Compound & Case & Theory & Remark & E_seg relative to a substitutional site in bulk Cu (negative if bound) [eV] \\
\hline
scandium at the Σ5 (001) twist grain boundary in face-centered cubic copper & substituting for Cu 1.1 Å from the boundary plane, one solute atom per 0.64 nm² & r2SCAN & this method missed its lab check; may depend strongly on the coverage & -0.47 \\